TaWC [P3m1]
functional: SevenNet-l3i5 (machine-learned potential)
lowest optical phonon at the zone centre (negative if imaginary): 105.1 cm⁻¹

GeSi$_6$Sn$_5$ [Cm]
functional: LDA
lowest optical phonon at the zone centre (negative if imaginary): 28.75 cm⁻¹

B2PN [P-4m2]
functional: PBEsol
lowest optical phonon at the zone centre (negative if imaginary): 401.6 cm⁻¹

tantalum nitride [P6$_3$/mmc]
functional: optB88-vdW
lowest optical phonon at the zone centre (negative if imaginary): 142.5 cm⁻¹

scandia [R-3c]
functional: PET-MAD-S 1.6 (machine-learned potential)
lowest optical phonon at the zone centre (negative if imaginary): 207.2 cm⁻¹

CuAu-I-type AsGa$_2$Sb, [110], [001] shear strain component = +2.25%
functional: LDA
lowest optical phonon at the zone centre (negative if imaginary): 61.40 cm⁻¹

In$_7$P$_3$Sb$_4$ [Imm2]
functional: MACE-MPA-0 (machine-learned potential)
lowest optical phonon at the zone centre (negative if imaginary): 30.19 cm⁻¹

AlAsGaSb [Pmm2], with the lattice vectors of GaAlPSb
functional: PBEsol
lowest optical phonon at the zone centre (negative if imaginary): 54.11 cm⁻¹